Computed values

At the ωB97M-V/SMD//B3LYP-D4 with no outer waters level, the dication [Ca(H₂O)₉]²⁺ in water (tricapped trigonal prismatic, singlet) shows an IAO charge on Ca of 1.75 e, an average IAO charge per water ligand of 0.03 e and a max q_IAO(H) of 0.421 e.